With rVV10, we obtain for orthorhombic TaW3Se8 [Imm2, no. 44] an electronic DOS in a window of about ±0.4 eV centered on the Fermi energy of 0.322 states/eV per atom.

Calculations on O(N) (site 1 of 5) in trigonal Hf7ZrC3N5 [P3m1, no. 156] (x_O = 20%) with HISS yield an electronic DOS in a window of about ±0.4 eV centered on the Fermi energy of 0.198 states/eV per atom.